Calculated properties

MgSn5 [P-62m], +1.5% uniaxial strain along [0001] by r2SCAN → DOS within ~0.2 eV of E_F 0.481 states/eV per atom, uniaxial stress σ (positive in tension) 1.006 GPa
ZnSrO2 [No. 166] by PBEsol → lowest ω_opt(Γ) (< 0 if imaginary) 117.6 cm-1, mean electronic dielectric constant ε_∞ 3.445, static refractive index n(0) averaged over directions 1.856, birefringence Δn (n_e − n_o) 0.159
L12-ordered Pd3Co by v2-sregTM → magnetization M 0.80 μB per atom [expt.: Pd3Co (phase not stated): saturation moment per atom = 0.85 μB (extrapolated to 0 K and infinite field, magnetic induction)]
LaAuOSe [P4/nmm] by LDA (remark: doubtful: the gap is so narrow that the bands may be inverted) → conduction-band effective mass 0.13 m_0
AgYS2 [No. 25] by optB88-vdW → DOS within ~0.2 eV of E_F 0.118 states/eV per atom
AlGe2Sb [I-42d], on the lattice of GaGe2Sb by SCAN+rVV10 → calculated smallest direct gap 0.491 eV
ZrBa2GeO6 [No. 225] by r2SCAN+rVV10 → calculated smallest direct gap 4.614 eV
Cd4BeS2Se3 [No. 160] by PBEsol → lowest ω_opt(Γ) (< 0 if imaginary) 24.61 cm-1
Al4Rh [No. 166] by HSE06 → DOS within ~0.2 eV of E_F 0.379 states/eV per atom
HfOsCoGa [F-43m], on the lattice of HfFeCoGa by mBEEF → DOS within ~0.2 eV of E_F 0.156 states/eV per atom, mean Fermi speed 2.129 10⁵ m/s, max. atomic spin moment m_s 0.000 μ_B
TiYSe [No. 129] by rSCAN → DOS within ~0.2 eV of E_F 0.411 states/eV per atom, degree of spin polarisation around E_F -38.37 %, max. atomic spin moment m_s 0.734 μ_B
CaCdAl8O14 [C2] by r2SCAN+D4 → static dielectric constant 9.0
Cu2Sn [Fd-3m] by PET-OMat-S (machine-learned potential) → volume per atom 16.0 Å³ per atom
FeNa2O2 [No. 164] by PBEsol+SOC (remark: not the ground state) → DOS within ~0.2 eV of E_F 0.468 states/eV per atom, max. atomic spin moment m_s 3.857 μ_B, magnitude of the largest atomic orbital magnetic moment 0.026 μ_B
InHf3N [No. 221] by MACE-MPA-0 (machine-learned potential) → ΔH_f -0.82 eV/atom
SrBaCsFrF6 [No. 216] by TPSS (remark: doubtful: it includes the strain energy of another functional's geometry) → ΔH_f -3.36 eV/atom